calcium-doped tetragonal HfO2 (space group P42/nmc) with Ca on 9.38% of its cation sites and compensating vacancies on 4.69% of its O sites, stress-free, one quasi-random Hf29Ca3O61 cell; r²SCAN (remark: not checked against measurements; the tetragonal cell is distorted, and is tetragonal only on average; the cell is held, and may deform if free; nearer to cubic than to tetragonal); mean optical dielectric constant 4.54
tetragonal ZrO2:Lu,Ta (P42/nmc, 12.5% Lu and 12.5% Ta relative to all cations), stress-free, one quasi-random Zr24Lu4Ta4O64 cell; HSE06 (remark: not checked against measurements); mean optical dielectric constant 4.66
polar orthorhombic (Pca21) Hf0.5Zr0.5O2 with Sc on 12.5% of the cation sites and compensating vacancies on 3.12% of the O sites, stress-free, one quasi-random Hf14Zr14Sc4O62 cell; PBEsol (remark: not checked against measurements); mean optical dielectric constant 5.23
polar orthorhombic (Pca21) HfO2 with La on 6.25% of the cation sites, Si on 3.12% of the cation sites and compensating vacancies on 1.56% of the O sites, stress-free, one quasi-random Hf29La2SiO63 cell; r²SCAN (remark: not checked against measurements; a more distorted form of the stress-free polar phase is lower); mean optical dielectric constant 4.61
tetragonal ZrO2:La,Nb (P42/nmc, 12.5% La and 12.5% Nb relative to all cations), stress-free, one quasi-random Zr24La4Nb4O64 cell; HSE06 (remark: not checked against measurements; the tetragonal cell is distorted, and is tetragonal only on average); mean optical dielectric constant 4.73
tetragonal (P42/nmc) ZrO2 with Si on 6.25% of the cation sites, clamped to the polar phase's (001) plane at -3% biaxial strain, in its own lowest orientation, one quasi-random Zr30Si2O64 cell; LDA (remark: not checked against measurements; the tetragonal cell is distorted, and is tetragonal only on average); mean optical dielectric constant 5.38
Y,Gd-codoped polar orthorhombic (Pca2_1) HfO2 with Y on 3.12% and Gd on 3.12% of the cation sites and compensating vacancies on 1.56% of the O sites, stress-free, one quasi-random Hf30YGdO63 cell; LDA (remark: not checked against measurements); mean optical dielectric constant 5.10
strontium-doped tetragonal Hf0.5Zr0.5O2 (space group P42/nmc) with Sr on 3.12% of its cation sites and compensating vacancies on 1.56% of its O sites, clamped to the polar phase's (111) plane at +3% biaxial strain, in its own lowest orientation, one quasi-random Zr16Hf15SrO63 cell; r2SCAN+rVV10 (remark: not checked against measurements; the tetragonal cell is distorted, and is tetragonal only on average); mean optical dielectric constant 4.78
tetragonal (P42/nmc) HfO2 with Ca on 3.12% of the cation sites and compensating vacancies on 1.56% of the O sites, clamped to the polar phase's (111) plane at +1% biaxial strain, in its own lowest orientation, one quasi-random Hf31CaO63 cell; r²SCAN (remark: not checked against measurements; the tetragonal cell is distorted, and is tetragonal only on average); mean optical dielectric constant 4.64
cation–anion codoped Pca2₁ ZrO2 (V on 12.5% of cation sites, N on 6.25% of anion sites), stress-free, one quasi-random Zr28V4O60N4 cell; HSE06 (remark: not checked against measurements; the polar phase is strongly distorted; a more distorted form of the stress-free polar phase is lower); mean optical dielectric constant 4.91
polar orthorhombic (Pca21) ZrO2 with Nd on 12.5% of the cation sites and compensating vacancies on 3.12% of the O sites, stress-free, one quasi-random Zr28Nd4O62 cell; r²SCAN (remark: not checked against measurements; the polar phase is strongly distorted); mean optical dielectric constant 4.91
t-Hf0.5Zr0.5O2 (space group P42/nmc) with 6.25% Si on cation sites and 3.12% uncompensated V_O per O site, stress-free, one quasi-random Hf15Zr15Si2O62 cell; r²SCAN (remark: not checked against measurements; the tetragonal cell is distorted, and is tetragonal only on average); mean optical dielectric constant 5.12
neodymium-doped tetragonal HfO2 (space group P42/nmc) with Nd on 6.25% of its cation sites and compensating vacancies on 1.56% of its O sites, clamped to the polar phase's (111) plane at -2% biaxial strain, in its own lowest orientation, one quasi-random Hf30Nd2O63 cell; LDA (remark: not checked against measurements; the tetragonal cell is distorted, and is tetragonal only on average); mean optical dielectric constant 5.16
polar orthorhombic (Pca21) HfO2 with Si on 3.12% of the cation sites and Ti on 3.12% of the cation sites, stress-free, one quasi-random Hf30SiTiO64 cell; LDA (remark: not checked against measurements); mean optical dielectric constant 5.20
Hf0.5Zr0.5O2:Ce (12.5 cat%) in the monoclinic P21/c phase, stress-free, one quasi-random Hf14Zr14Ce4O64 cell; r2SCAN+rVV10 (remark: not checked against measurements); mean optical dielectric constant 4.97
tetragonal-phase ZrO2 with space group P42/nmc, clamped to the polar phase's (011) plane at -3% biaxial strain, in its own lowest orientation; PBEsol (remark: not checked against measurements); mean optical dielectric constant 5.53
Gd,Ce-codoped polar orthorhombic (Pca2_1) HfO2 with Gd on 12.5% and Ce on 6.25% of the cation sites and compensating vacancies on 3.12% of the O sites, stress-free, one quasi-random Hf26Gd4Ce2O62 cell; r²SCAN (remark: not checked against measurements; the polar phase is strongly distorted); mean optical dielectric constant 4.77
t-phase (P42/nmc) ZrO2 with La and Si dopants on 12.5% and 6.25% of the cation sites and compensating vacancies on 3.12% of the O sublattice, stress-free, one quasi-random Zr26La4Si2O62 cell; LDA (remark: not checked against measurements; the tetragonal cell is distorted, and is tetragonal only on average); mean optical dielectric constant 5.23
polar Pca2₁ phase of ZrO2 with 3.12 cat.% Ca and 6.25 cat.% Nb, stress-free, one quasi-random Zr29Nb2CaO64 cell; LDA (remark: not checked against measurements); mean optical dielectric constant 5.57
polar orthorhombic (Pca21) HfO2 with Dy on 18.8% of the cation sites and compensating vacancies on 4.69% of the O sites, stress-free, one quasi-random Hf26Dy6O61 cell; HSE06 (remark: not checked against measurements; the polar phase is strongly distorted); mean optical dielectric constant 4.27
tetragonal (P42/nmc) Hf0.5Zr0.5O2 with Sc on 6.25% of the cation sites, compensating vacancies on 1.56% of the O sites and uncompensated vacancies on 3.12% of the O sites, stress-free, one quasi-random Hf15Zr15Sc2O61 cell; r2SCAN+rVV10 (remark: not checked against measurements; the tetragonal cell is distorted, and is tetragonal only on average); mean optical dielectric constant 5.28
calcium-doped tetragonal Hf0.5Zr0.5O2 (space group P42/nmc) with Ca on 3.12% of its cation sites and compensating vacancies on 1.56% of its O sites, clamped to the polar phase's (001) plane at 0% biaxial strain, in its own lowest orientation, one quasi-random Zr16Hf15CaO63 cell; LDA (remark: not checked against measurements); mean optical dielectric constant 5.31
tetragonal ZrO2:Y,Nb (P42/nmc, 3.12% Y and 3.12% Nb relative to all cations), stress-free, one quasi-random Zr30YNbO64 cell; r2SCAN+rVV10 (remark: not checked against measurements); mean optical dielectric constant 5.11
t-phase (P42/nmc) ZrO2 with Y and Ce dopants on 12.5% and 6.25% of the cation sites and compensating vacancies on 3.12% of the O sublattice, stress-free, one quasi-random Zr26Y4Ce2O62 cell; r²SCAN (remark: not checked against measurements; the tetragonal cell is distorted, and is tetragonal only on average); mean optical dielectric constant 5.03
tetragonal (P42/nmc) HfO2, stress-free; HSE06 (remark: not checked against measurements); mean optical dielectric constant 4.47
calcium-doped tetragonal ZrO2 (space group P42/nmc) with Ca on 3.12% of its cation sites and compensating vacancies on 1.56% of its O sites, clamped to the polar phase's (001) plane at -2% biaxial strain, in its own lowest orientation, one quasi-random Zr31CaO63 cell; r²SCAN (remark: not checked against measurements); mean optical dielectric constant 5.03
tetragonal (P42/nmc) ZrO2 with Al on 6.25% of the cation sites and Ta on 6.25% of the cation sites, clamped to the polar phase's (001) plane at 0% biaxial strain, in its own lowest orientation, one quasi-random Zr28Al2Ta2O64 cell; r2SCAN+rVV10 (remark: not checked against measurements; the tetragonal cell is distorted, and is tetragonal only on average); mean optical dielectric constant 4.98
Zr:HfO2 in the monoclinic P21/c structure at 25% cation substitution, the dopants filling consecutive adjacent cation planes normal to the polar phase's c axis, stress-free, Hf24Zr8O64 cell; r²SCAN (remark: not checked against measurements); mean optical dielectric constant 4.63
polar orthorhombic (Pca21) Hf0.5Zr0.5O2 with Zn on 3.12% of the cation sites and compensating vacancies on 1.56% of the O sites, stress-free, one quasi-random Zr16Hf15ZnO63 cell; PBEsol (remark: not checked against measurements); mean optical dielectric constant 5.29
gadolinium-doped tetragonal ZrO2 (space group P42/nmc) with Gd on 6.25% of its cation sites and compensating vacancies on 1.56% of its O sites, clamped to the polar phase's (111) plane at +1% biaxial strain, in its own lowest orientation, one quasi-random Zr30Gd2O63 cell; PBEsol (remark: not checked against measurements); mean optical dielectric constant 5.48
tetragonal (P42/nmc) ZrO2 with Mg on 3.12% of the cation sites and compensating vacancies on 1.56% of the O sites, clamped to the polar phase's (001) plane at 0% biaxial strain, in its own lowest orientation, one quasi-random Zr31MgO63 cell; r2SCAN+rVV10 (remark: not checked against measurements); mean optical dielectric constant 5.00
tetragonal (P42/nmc) Hf0.5Zr0.5O2 with Si on 6.25% of the cation sites, clamped to the polar phase's (111) plane at -1% biaxial strain, in its own lowest orientation, one quasi-random Hf15Zr15Si2O64 cell; r2SCAN+rVV10 (remark: not checked against measurements; the tetragonal cell is distorted, and is tetragonal only on average); mean optical dielectric constant 4.78